[HSE06] Mg8Sc8Sn8PN23 in P1: lattice parameter a = 8.089 Å, lattice parameter b = 8.109 Å, lattice parameter c = 10.55 Å
[HSE06] F₃Li₂Rb(1 0 0) in Immm, 5.8 Å film: calculated minimum direct energy gap = 7.429 eV
[r2SCAN] Cr3Si-type Mo₃Si, Hf on the Mo site (Hf(Mo)), 16.7% Hf: density of states N(E) averaged over approximately EF ± 0.4 eV = 0.439 states/eV per atom
[r2SCAN] Cr₂Pt₈V in Immm: enthalpy of formation = -0.33 eV per atom